Calculated properties

## MoSi (P4/nmm, no. 129), dilute limit of Cd doping
r²SCAN results
heat of solution of Cd on Si's site: 2.54 eV
heat of solution of Cd on Si's site at saturation: 2.54 eV
change of volume by one atom of Cd on Si's site: 7.7 Å³